Calculated properties

| crystal | space group | theory | excess enthalpy over a mechanical mixture of I4/mcm InSe and I4/mcm GaSe [meV atom⁻¹] |
|---|---|---|---|
| tetragonal In$_{3}$GaSe$_{4}$ | I422, tetragonal | PET-OMat-S (machine-learned potential) | 34.85 |